At the r²SCAN level, an O atom (bonded to 1 In and 1 Ga; to 1 In and 2 Ga without the defect; 2.62 Å from the defect) at an O vacancy (charge +2; the missing O was bonded to 2 In and 1 Ga; nearest metals In at 2.6 Å, In at 2.6 Å, Zn at 2.8 Å, In at 2.9 Å and Ga at 3.1 Å) in amorphous InGaZnO4 (cooled at 270 K/ps) (remark: not checked against measurements; a learned potential made the glass; without the cell's charged background, about 0.2 eV higher per unit of positive charge; with the core hole its sign may differ) shows an initial-state O 1s core-level shift (CLS) from the mean O binding energy in the defect-free film of -0.35 eV and an initial-state chemical shift of the O 1s XPS binding energy from the same atom's defect-free value of -0.28 eV.
According to transition-state theory on ωB97M-V//r2SCAN+rVV10 with a CCSD(T) cluster correction, the reaction O-H* + (O)2InMe* → (O)3In* + CH4 (later ligand exchange; following O-H* + InMe3 → O-InMe2* + CH4 and then O-H* + O-InMe2* → (O)2InMe* + CH4; the grafted In is bonded to two O of the surface) on a-SiO₂ with 4.1 OH/nm² (1.45 nm² supercell) (remark: r2SCAN+rVV10 missed its lab check on barriers; may be largely strain; one patch of a glass that a learned potential made) has a log10[k(100 °C)/s⁻¹], starting from the first state of the path of -7.2, a log10[k(200 °C)/s⁻¹], starting from the first state of the path of -3.1, a log10[k(300 °C)/s⁻¹], starting from the first state of the path of -0.4 and a log10[k(400 °C)/s⁻¹], starting from the first state of the path of 1.5.